Calculated properties

| crystal | space group | case | functional | electronic density of states near the Fermi level (within about 0.2 eV) [states/eV per atom] | strain energy [meV per atom] | average in-plane stress (tensile positive) [GPa] |
|---|---|---|---|---|---|---|
| Al5AuMoTa | Pmm2 | +1% biaxial strain in (100), no Poisson relaxation | PBEsol | 0.305 | 3.152 | 3.193 |